Calculated properties

bare Cu(100), ordered monolayer of the carboxylic acid C11H5F17O2 (R-COOH → RCOO* + ½ H2, R = 1H,1H,2H,2H-perfluorodecyl), 2.63 molecules per nm², 1 per cell by r²SCAN+rVV10 on rev-vdW-DF2 geometries (remark: this kind of calculation missed its lab check; such changes were mostly too negative) → change in work function after coating (Δφ) 0.46 eV